DFT results

Within r²SCAN, the Ti2CS MAX phase (10-12) surface is found to have an E_surf of 2.1 J/m^2.
Within RPBE, the AuAgPd2 (10-14) surface [R3m, #160] is found to have an E_surf of 0.8 J/m^2.
Within r²SCAN, the Heusler InCu2Sc (211) surface [Fm-3m, #225] is found to have an E_surf of 1.5 J/m^2.
the Ba2O (101) surface [P4/nmm, #129] was studied in r²SCAN, where its E_surf equals 0.3 J/m^2.
The (221) surface of Ni5Ga3 [Cmmm] (no spin) was studied in r²SCAN, where its E_surf equals 1.6 J/m^2.
the OsHg3Mg8S12 (001) surface [P1, #1] was studied in r²SCAN, where its E_surf equals 0.5 J/m^2.
the Ir5La (10-10) surface [P6/mmm, #191] was studied in r²SCAN, where its E_surf equals 1.7 J/m^2.
Within r²SCAN, the Sn3Se4 (110) surface [Pbam, #55] is found to have an E_surf of 0.1 J/m^2.
Within r²SCAN, the pseudobrookite-type TiGa2O5 (001) surface is found to have an E_surf of 1.1 J/m^2.
Within r²SCAN, the (221) surface of ThB4 [P4/mbm] is found to have an E_surf of 1.9 J/m^2.
Within r2SCAN+rVV10, the NbSi (010) surface [Cmcm, #63] is found to have an E_surf of 2.0 J/m^2.
Within r²SCAN, the CuIn8P7F48 (10-1) surface [P1, #1] (remark: may be polar) is found to have an E_surf of 0.2 J/m^2.
the WTi2 (10-10) surface [P-3m1, #164] was studied in r²SCAN, where its E_surf equals 2.3 J/m^2.
the InZnON (01-11) surface [P3m1, #156] was studied in r2SCAN+rVV10 (remark: may be polar), where its E_surf equals 1.7 J/m^2.
Within r²SCAN, the (110) surface of LaHo2Si4 [Immm] is found to have an E_surf of 1.1 J/m^2.
Within r²SCAN, the (213) surface of AuSbN2 [I-42d] (remark: perhaps lowered by a distortion) is found to have an E_surf of 0.2 J/m^2.